First-principles data

According to r2SCAN, V_O-Mg_In in bixbyite In2O3 (Ia-3, cubic) (In site in a shell of 6 O, mean radius 2.19 Å, charge states +2 and +1 with net moments of 1 μB and 0 μB respectively, the +1 state being metastable) (remark: one charge would lose its carrier to a band; depends on the cell's size; such energies were too low in their lab check) has a vertical emission energy if radiative (electron capture at charge +2) of 1.59 eV.
According to HSE06, an O atom (bonded to 1 Zn at 2.01 Å and 3 In at 2.15 to 2.27 Å; 1.5 Å from the defect's centre; 3.4 Å into the amorphous In3GaZn2O8 from the interface) at an O vacancy (charge 0; 4.0 Å into the amorphous In3GaZn2O8 from the interface) in a stack of a-HfO2 on a-In3GaZn2O8 (remark: one small model of the interface; includes a wider rearrangement of the stack; atoms move off their sites; the defect has rebonded away from its first site) has an intrinsic-atomic-orbital (IAO) charge of O (ground state) of -0.94 e.
According to LDA on r2SCAN+rVV10 geometries, a shorted capacitor of tetragonal (P4mm) KNbO3 (001) between TiN(001) electrodes (16 cation planes thick, ending in NbO2 below and KO above, rock-salt TiN strained to fit the film, started as one domain, polarized away from the top interface) (remark: not checked against measurements; the electrode is strained by up to 6.0%; sensitive to the k-mesh; carriers spilled into the film in r2SCAN+rVV10, so barriers and fields reflect a pinned band edge, not the interface) has an out-of-plane electric field in the film (negative if it opposes the polarization) of 0.3 MV/cm.
According to rev-vdW-DF2, the reaction SiHCl3* → SiHCl2* + Cl* on Si-terminated tetragonal MoSi2(112) precovered with 3.6 (Cp) per nm² (slab cell with a surface area of 1.65 nm²) (remark: this method missed its lab check on clean surfaces' barriers; the layer rearranges into a higher form than its reference, and a lower one may exist; the barrier may be too high, as the path starts above the reactants' lowest state; the search may have missed a lower arrangement of the layer; DFT didn't follow the whole path) has a reverse activation barrier from the separately adsorbed products of 1.74 eV.
At the ωB97M-V/SMD//B3LYP-D4 level, the third transition state in the aqueous oxidation of the Si-Sn bond of SiH2(OH)-SnH3 (a cluster model of SiGeSn) by H2O2 (3 further explicit waters, etchant at 1 mol/L, multistep oxidation; at this point: Sn-O forms, Si-Sn breaks, O-O breaks and H transfer) shows a Si-Sn Wiberg bond order (bond to the leaving group) of 0.72, an intrinsic atomic orbital charge on the central Si of 0.95 e and an intrinsic atomic orbital charge on the leaving Sn of 0.38 e.
According to r2SCAN-D4/SMD//B3LYP-D4, the Si-H cleavage reaction between the F⁻ anion and silicon in aqueous media (cluster model: Si(SiH3)3-H) (6 added explicit waters, c(etchant) = 1 mol/L, along the associative path) (remark: this method missed its lab check) has a Gibbs energy of the reactant complex relative to the separated reactants (25 °C) of 26.6 kJ/mol, a Gibbs energy of the first transition state relative to the separated reactants (Si-F forms, 25 °C) of 62.2 kJ/mol, a Gibbs energy of the intermediate relative to the separated reactants (adduct, 25 °C) of 59.2 kJ/mol, a Gibbs energy of the second transition state relative to the separated reactants (Si-H breaks and H transfer, 25 °C) of 105.1 kJ/mol and a Gibbs energy of the product complex relative to the separated reactants (25 °C) of 6.3 kJ/mol.
According to r2SCAN on r2SCAN+rVV10 geometries, an F atom (bonded to B, and to Hf of the surface; one of 2 alike) of intact adsorbed BF3 on surface-fluorinated monoclinic HfO2(001) bearing 7.6 bridging fluorine atoms per square nanometer (surface coverage 0.95 nm⁻²) (remark: one of several forms of this termination; the surface is metastable, as it has a lower form) has a Bader charge of F (ground state) of -0.81 e, a Bader charge of F (with the core hole, counting its charge) of -0.02 e, an adsorbate's gain of Bader electrons with the core hole (which overstates the charge transfer) of 0.17 and a range of the initial-state F 1s shifts over the like atoms (highest less lowest) of 0.22 eV.
According to rev-vdW-DF2, the band of the rock of CH3 bonded to N (mixed with the antisymmetric N-C stretch of CH3 bonded to N; the 3rd highest in wavenumber of 3 such; 4 modes per cell) at the reacting site after the step N-H* + HfCp(NMe2)3 → N-Hf(C5H5)(NMe2)2* + HNMe2 on β-Si3N4(0001) with 6.0 NH2/nm² and 6.0 NH/nm² (1.5 nm² per periodic cell) (remark: such values missed their lab check in r2SCAN+rVV10; the product may have lower forms) has a harmonic wavenumber (intensity-weighted mean) of 1041 cm-1.